First-principles data

Q: What does scalar-relativistic Hartree-Fock give for the Ne + Al system (two neutral atoms in free space) (energies in the center-of-mass system, collision at zero impact parameter, lowest state found) (remark: not checked against measurements)?
A: The distance of closest approach r0 at E = 1 eV is 1.989 Å, the distance of closest approach r0 at E = 3 eV is 1.562 Å, the distance of closest approach r0 at E = 10 eV is 1.239 Å, the distance of closest approach r0 at E = 30 eV is 1.008 Å, the distance of closest approach r0 at E = 100 eV is 0.778 Å and the distance of closest approach r0 at E = 300 eV is 0.536 Å.

Q: What does scalar-relativistic r²SCAN give for the Sr + Ir system (two neutral atoms in free space) (energies in the center-of-mass system, collision at zero impact parameter, lowest state found) (remark: not checked against measurements)?
A: The distance of closest approach r0 at E = 300 eV is 0.946 Å, the distance of closest approach r0 at E = 1000 eV is 0.707 Å and the distance of closest approach r0 at E = 3000 eV is 0.519 Å.

Task: estimate the scalar-relativistic LDA result for the Mg + Ba system (two neutral atoms in free space) (energies in the center-of-mass system, collision at zero impact parameter, lowest state found) (remark: not checked against measurements).
Answer: distance of closest approach r0 at E = 1000 eV 0.539 Å and distance of closest approach r0 at E = 3000 eV 0.3615 Å

Q: What does scalar-relativistic Hartree-Fock give for the S + In system (two neutral atoms in free space) (energies in the center-of-mass system, collision at zero impact parameter, lowest state found) (remark: not checked against measurements)?
A: The distance of closest approach r0 at E = 1000 eV is 0.568 Å and the distance of closest approach r0 at E = 3000 eV is 0.3846 Å.

Q: What does scalar-relativistic r²SCAN give for an isolated pair of neutral Y and Ba atoms (lowest electronic state found, head-on collision, by centre-of-mass energy) (remark: not checked against measurements)?
A: The distance of closest approach r0 at E = 1000 eV is 0.706 Å and the distance of closest approach r0 at E = 3000 eV is 0.503 Å.

Q: What does scalar-relativistic ωB97M-V give for an isolated pair of neutral Ar and Pd atoms (lowest electronic state found, head-on collision, by centre-of-mass energy) (remark: not checked against measurements)?
A: The distance of closest approach r0 at E = 1 eV is 2.015 Å, the distance of closest approach r0 at E = 3 eV is 1.813 Å, the distance of closest approach r0 at E = 10 eV is 1.563 Å, the distance of closest approach r0 at E = 30 eV is 1.312 Å, the distance of closest approach r0 at E = 100 eV is 1.030 Å and the distance of closest approach r0 at E = 300 eV is 0.804 Å.

Task: estimate the scalar-relativistic MP2 result for the Fe + Hf system (two neutral atoms in free space) (energies in the center-of-mass system, collision at zero impact parameter, lowest state found) (remark: not checked against measurements; lacks spin-orbit coupling, which matters here; less sure, as one determinant describes the pair poorly).
Answer: distance of closest approach r0 at E = 100 eV 1.023 Å

Task: estimate the scalar-relativistic Hartree-Fock result for the Hg + Bi system (two neutral atoms in free space) (energies in the center-of-mass system, collision at zero impact parameter, lowest state found) (remark: not checked against measurements; lacks spin-orbit coupling, which matters here).
Answer: distance of closest approach r0 at E = 1 eV 2.621 Å, distance of closest approach r0 at E = 3 eV 2.281 Å, distance of closest approach r0 at E = 10 eV 1.936 Å, distance of closest approach r0 at E = 30 eV 1.644 Å and distance of closest approach r0 at E = 100 eV 1.347 Å